Calculated properties

## F1 Nb2 O7 Sb1 Sn1 (P2$_{1}$)
HSE06 results
remark: with spin-orbit coupling
energy above the convex hull of competing phases: 42 meV atom⁻¹

## trivanadium pentoxide (P2$_{1}$/c)
r²SCAN+U results
energy above the convex hull of competing phases: 8 meV atom⁻¹

## Mg2 Mn1 O4 V1 (Pmma)
r²SCAN+U results
energy above the convex hull of competing phases: 46 meV atom⁻¹

## Co1 Cr1 O5 Zr1 (P2$_{1}$/c)
r²SCAN+U results
energy above the convex hull of competing phases: 78 meV atom⁻¹

## Pd7Pt6Cu19 (Fm-3m)
r2SCAN results
energy above the convex hull of competing phases: 14 meV atom⁻¹
N(E$_{F}$): 0.33 per eV per atom

## B1 Ir5 Rh1 Sc1 Sn1 (Imm2)
r2SCAN results
remark: with spin-orbit coupling
energy above the convex hull of competing phases: 61 meV atom⁻¹

## Mo2 O8 Tc1 (C2/m)
r²SCAN+U results
energy above the convex hull of competing phases: 23 meV atom⁻¹

## Ag1 As1 In1 O5 (P$\bar{1}$)
r2SCAN results
energy above the convex hull of competing phases: 72 meV atom⁻¹
E$_{coh}$: 3.97 eV/atom

## Fe2 Pd4 S3 Se1 (Cm)
r2SCAN results
energy above the convex hull of competing phases: 119 meV atom⁻¹
N(E$_{F}$): 0.24 per eV per atom

## Ni2 V1 W1 (P2$_{1}$/m)
r2SCAN results
energy above the convex hull of competing phases: 60 meV atom⁻¹
E$_{coh}$: 5.61 eV/atom
N(E$_{F}$): 0.71 per eV per atom

## LiAgZr2N2S2 (Pm)
r2SCAN results
energy above the convex hull of competing phases: 64 meV atom⁻¹

## As8 Li1 V7 (C2/m)
r2SCAN results
energy above the convex hull of competing phases: 32 meV atom⁻¹
N(E$_{F}$): 0.37 per eV per atom